Computed values

When monoclinic AuPdBiO4 (C2/c) is calculated with DFT (PBE), the mean atomic volume is 13.5 Å³ per atom.
We ran r2SCAN+D4 on trigonal BiLi4Se2I3 (P3m1) and found that its mean atomic volume is 25.6 Å³ per atom.
We ran r2SCAN+U on tetragonal CrMnGeO6 (P4_2nm) and found that its mean atomic volume is 9.3 Å³ per atom.
We ran r2SCAN meta-GGA on LuSi (Pnma) and found that its mean atomic volume is 19.8 Å³ per atom.